Q: What does DD-PBE0+SOC give for strontium orthogermanate (Sr₂GeO₄) (P2₁/m) (at 4 GPa)?
A: The calculated band gap is 7.0 eV.

Q: What does HSE06+BSE give for Ca₂LaTaO₆ (C2/m) (remark: doubtful)?
A: The binding energy of the lowest Q = 0 exciton is 0.590 eV and the refractive index at λ = 589 nm from the Bethe–Salpeter equation is 2.140.

Task: estimate the r²SCAN+rVV10 result for GeBi2Te4 (R-3m) (-0.5% uniaxial strain along [0001]).
Answer: lattice constant a 4.338 angstrom, c-axis length 41.77 angstrom, density ρ 7.328 g/cm³, mean NN distance 3.027 angstrom, shortest bond length from Bi to its first coordination sphere 3.049 angstrom and longest Bi bond length in the first coordination shell 3.258 angstrom
Experimentally, unstrained GeBi2Te4 (trigonal, R-3m) has a = 4.323 Å and a density of 7.512 g/cm³ (calculated from X-ray cell).

Task: estimate the HSE06 hybrid DFT result for LaTaNbRu₃ (I4/mmm).
Answer: mean atomic volume 18 Å³/atom

Task: estimate the HSE06 hybrid DFT result for La₂PtCuGe₂ (P6̄m2).
Answer: density of electronic states g(E) within roughly 0.2 eV on either side of the Fermi level 0.444 states/eV per atom, Hill-averaged shear modulus GH 41.04 GPa, Hill Young's modulus EH 106.7 GPa, elastic stiffness coefficient c11 165.1 GPa, elastic stiffness coefficient c12 88.62 GPa and elastic stiffness coefficient c13 49.45 GPa

Task: estimate the GFN1-xTB (tight binding) result for ordered In₀.₂₅Ga₀.₇₅P₀.₇₅As₀.₂₅ (Amm2) (-1% strain applied along the [001] axis).
Answer: lowest Γ-point phonon frequency excluding acoustic modes (imaginary reported as negative) 49.24 cm^-1

Q: What does HSE06 hybrid DFT give for K2CdGeCl6 (R3)?
A: The density ρ is 2.824 g/cm³, the mean NN distance is 2.724 angstrom, the lattice constant a is 7.354 angstrom, the c-axis length is 17.93 angstrom and the ⟨dNN⟩ (Cd site, 3-fold coordination) is 2.610 angstrom.

Q: What does SevenNet-0 (machine-learned potential) give for CaScCu₂Pb₂ (P3̄m1) ((0001) in-plane biaxial strain of +1.5%)?
A: The strain energy Es is 3.733 meV per atom and the ⟨σ∥⟩ (tension positive) is 1.721 GPa.